DFT results

m-HfO$_2$, calcium–sulfur defect pair (Ca$_{Hf}$–S$_{O}$), charge +1, spin 1/2, on the O site with 3 Hf at a mean 2.08 Å, about C1 symmetry, nucleus: O with 3 Hf at 2.07 to 2.27 Å and 1 Ca at 2.33 Å, 3.27 Å from the atom with the most spin by DD-PBE0 on HSE06 geometries (remark: this charge is never the stable one) -> isotropic ¹⁷O hyperfine coupling a -3.28 MHz, axial ¹⁷O hyperfine coupling b (A∥ = a + 2b) -2.36 MHz, quadrupole coupling eQVzz/h of ¹⁷O 1.73 MHz, net spin on the atom (in its Voronoi cell) 0.016 electrons
sapphire (Al$_2$O$_3$), silicon–zinc defect pair (Si$_{Al}$–Zn$_{Al}$), charge +1, spin 1/2, about C1 symmetry, nucleus: O with 3 Al at 1.86 to 1.95 Å and 1 Zn at 2.07 Å, with the most spin by DD-PBE0 on HSE06 geometries -> isotropic ¹⁷O hyperfine coupling a -31.2 MHz, axial ¹⁷O hyperfine coupling b (A∥ = a + 2b) -36.2 MHz, quadrupole coupling eQVzz/h of ¹⁷O -3.66 MHz, net spin on the atom (in its Voronoi cell) 0.214 electrons
monoclinic ZrO2 (space group P21/c), Cl on O's site next to Ge on Zr's site, charge 0, spin 1/2, on the O site with 3 Zr at a mean 2.09 Å, about C1 symmetry, nucleus: O with 1 Ge at 1.99 Å and 2 Zr at 2.09 Å, 1.99 Å from the atom with the most spin by DD-PBE0 on HSE06 geometries (remark: this charge is never the stable one) -> isotropic ¹⁷O hyperfine coupling a -20.6 MHz, axial ¹⁷O hyperfine coupling b (A∥ = a + 2b) -8.23 MHz, quadrupole coupling eQVzz/h of ¹⁷O -2.75 MHz, net spin on the atom (in its Voronoi cell) 0.053 electrons